{"compound": "an As vacancy with added 2 F near the interface of Al2O3 on As-terminated In0.5Ga0.5As(001)", "system": "1.1 Å into the In0.5Ga0.5As from interface 1, the upper As-terminated (001) face of In0.5Ga0.5As against Al2O3", "method": "r²SCAN", "remark": "one site in one model; not checked against measurements", "total binding energy with respect to 2 isolated F atoms (positive = stable), with the charge state held at +1 [eV]": 11.43, "total binding energy with respect to 2 isolated F atoms (positive = stable), with the charge state held at 0 [eV]": 11.36, "total binding energy with respect to 2 isolated F atoms (positive = stable), with the charge state held at -1 [eV]": 11.56, "energy gained on binding 2 isolated fluorine atoms, Fermi level at the VBM of In0.5Ga0.5As [eV]": 11.43, "binding energy relative to 2 atomic F (positive if bound), Fermi level at the center of the In0.5Ga0.5As bandgap [eV]": 11.43, "dissociation energy into 2 free F atoms, Fermi level at the CBM of In0.5Ga0.5As [eV]": 11.43}
{"compound": "a Se vacancy with added 2 F near the interface of amorphous Al2O3 on monolayer WSe2", "system": "1.6 Å into the monolayer WSe2 from interface 1", "method": "HISS", "remark": "one site in one model; includes a wider rearrangement of the stack; not checked against measurements", "total binding energy with respect to 2 isolated F atoms (positive = stable), with the charge state held at 0 [eV]": 9.04, "total binding energy with respect to 2 isolated F atoms (positive = stable), with the charge state held at -1 [eV]": 9.26, "binding energy (positive if bound) relative to 2 free F atoms (Fermi level at the VBM of monolayer WSe2) [eV]": 9.04, "binding energy (positive if bound) relative to 2 free F atoms (Fermi level at mid-gap of monolayer WSe2) [eV]": 9.04}